Simulation summary

According to LDA, tetragonal Ag2 Co1 Sn1 (P4/nmm) (shear strain of +3.6% between the [001] and [110] directions) has a density of states within about 0.2 eV of the Fermi energy of 0.474 states/eV per atom, a strain energy per atom of 2.290 meV atom⁻¹ and a shear stress of 1.394 GPa. At the PBEsol level, a two-dimensional structure of Mo1 Re1 S8 V2 (uniaxial strain of +1.5% in the sheet plane, transverse to the shortest primitive vector) shows a density of states within about 0.2 eV of the Fermi energy of 0.347 states/eV per atom. According to PBEsol, cubic Lu1 Os1 Y1 Zn1 (F-43m) has a density of states within about 0.2 eV of the Fermi energy of 0.535 states/eV per atom, an avg. Fermi velocity v_F of 5.328 10⁵ m/s, a shear modulus (VRH average) of 44.20 GPa, an isotropic Young's modulus in the Voigt–Reuss–Hill (VRH) scheme of 117.3 GPa, an elastic tensor component C11 of 154.3 GPa and an elastic tensor component C12 of 92.56 GPa. At the WC level, LiAu3 (I4/mmm) shows a density of states within about 0.2 eV of the Fermi energy of 0.224 states/eV per atom and an avg. Fermi velocity v_F of 11.32 10⁵ m/s.